DFT-r2SCAN gives a substitutional Mg impurity at the Au site in K$_5$AuO$_2$Te in P4/mmm (1 in every 4 substituted) a M$_{tot}$ per cell of 1 Bohr magnetons and a maximum site-projected spin moment of 0.027 Bohr magnetons. rVV10 gives an ultrathin sheet of CdAt$_2$ in R-3m (2L) a hole conductivity effective mass (directional harmonic mean) of 0.625 m_e. DFT-PBEsol predicts that Au substituting for Ga in wurtzite GaN in P63mc (5.56% Au) has a M$_{tot}$ per cell of 2 Bohr magnetons and a maximum site-projected spin moment of 0.475 Bohr magnetons. AM05 predicts that Sr substituting for Cs in Cs2KNiF6 in Fm-3m (1 in 8) (remark: doubtful: it includes the strain energy of another functional's geometry) has a substitutional energy of -3.40 eV. rev-vdW-DF2 gives a neutral Ca antisite on the Ba site in BaSrCa$_2$Pt in P4/mmm (30-atom host supercell, chemical potentials taken from the elemental phases) (remark: doubtful: it includes the strain energy of another functional's geometry) an E$_{form}$ of 0.03 eV. DFT-PBEsol gives Ba$_4$In$_2$O in I4$_1$/amd a DOS near E$_F$ (about ±0.4 eV) of 0.387 states/eV per atom. r²SCAN+SOC predicts that B2 RhZn(110) surface (18.9 Å thick layer) has an E$_{surf}$ of 1.90 J/m2. r²SCAN+D4 gives a substitutional Te impurity at the Se site in SbSeCl in P6$_3$mc (1 in every 18 substituted) a substitutional energy of 0.21 eV. DFT-r2SCAN gives Hf$_2$ZrNbN$_4$ in P-6m2 a length of lattice vector a of 3.106 Å, a c lattice constant of 10.98 Å, a D$_{calc}$ of 10.81 g/cm3, a nearest-neighbor distance averaged over all atoms of 2.238 Å and a minimum nearest-neighbour distance of 2.231 Å. OFR2 predicts that Nb$_2$In$_5$(100) surface in P4/mbm (10.0 Å thick layer) (remark: doubtful: it includes the strain energy of another functional's geometry) has an E$_{surf}$ of 1.37 J/m2. DFT-r2SCAN gives a neutral Ta antisite on the Mo site (site 2 of 2) in VMo$_2$TaS$_8$ in P3m1 (36-atom host supercell, chemical potentials taken from the elemental phases) (remark: doubtful: it includes the strain energy of another functional's geometry) an E$_{form}$ of -0.57 eV. DFT-PBEsol predicts that Ga substituting for Zn in TaIrRhZn in I-4m2 (12.5% Ga) has a DOS near E$_F$ (about ±0.4 eV) of 0.310 states/eV per atom.